Simulation summary

Al$_2$Te$_3$ (010) (#9) (slab thickness = 19.0 Å) was studied in DFT-r2SCAN, where its valence band maximum below the vacuum level equals 5.3 eV.

Within BEEF-vdW, NbCuSe$_2$ (11-20) (#186) (slab thickness = 8.8 Å) is found to have a valence band maximum below the vacuum level of 4.6 eV.